First-principles data

## MgFBr (space group P63/mmc)
hybrid DFT (HSE06) results
calculated direct band gap: 5.171 eV

## In4TeSe2S (space group R3m), -2.25% biaxial strain in the (0001) plane
PBE+D3(BJ) results
calculated direct band gap: 0.316 eV